* Hg4CdSeTe4 (Imm2): DFT (LDA) E_form -0.17 eV atom⁻¹
* Ga2IrO6 (Pnnm): MACE-MPA-0 (machine-learned potential) volume 11.2 A^3/atom
* Hf3GeO8 (I-42m): DFT-PBEsol second-order elastic constant C33 352.5 GPa, second-order elastic constant C44 21.28 GPa, Poisson's ratio (Hill) 0.382
* Au6PdMg (I4/mmm), -2.4% biaxial strain parallel to (001): DFT (r2SCAN) (remark: doubtful) strain energy per atom 6.378 meV/atom
* Pd12Pt3Fe (P4/mmm), at 5 GPa: DFT-PBEsol relative volume change -2.134 %
* wolframite-type FeVO4 (P2/c): DFT-PBEsol E_form -1.89 eV atom⁻¹; vs expt.: FeVO4 (P-1): formation enthalpy -277.72 kcal/mol, or -2.0072 eV/atom (298 K)
* HgCdMgTe3 (C2221): DFT-PBEsol volume 34.1 A^3/atom
* L12 GaFe3, +1% axial strain in the [110] direction: hybrid DFT (HSE06) computed energy gap 0.00 eV
* ZrBaAs2 (P63/mmc), +1% biaxial strain parallel to (10-10): hybrid DFT (HSE06) electronic density of states near the Fermi level (within about 0.2 eV) 0.100 states/eV per atom
* RbMnS2 (I-4m2): DFT-PBEsol (remark: not the ground state) E_form -0.74 eV atom⁻¹
* Co3PtNi2 (I41/amd): PET-OMat-S (machine-learned potential) Voigt–Reuss–Hill shear modulus 93.78 GPa, Hill-averaged Young's modulus 237.3 GPa, second-order elastic constant C11 242.3 GPa, second-order elastic constant C12 121.1 GPa, second-order elastic constant C13 135.7 GPa, second-order elastic constant C33 247.4 GPa
* In4Al2N3As3 (Amm2): HSE06+D3(BJ) electronic density of states near the Fermi level (within about 0.4 eV) 0.078 states/eV per atom
* Ta2MgS4 (Imm2), at 4 GPa: B3PW91 computed smallest direct gap 1.402 eV
* In3PBi2 (P4/mmm): MACE-MPA-0 (machine-learned potential) (remark: doubtful: it relaxed to a cell whose proportions differ from the given one's by over 8%) E_form 0.11 eV atom⁻¹
* SnCs2ClBr5 (I4mm): DFT-PBEsol E_form -1.44 eV atom⁻¹
* Fe3Co3Pd2 (P4mm), at 9 GPa: DFT (r2SCAN) net magnetic moment μ 1.84 μ_B/atom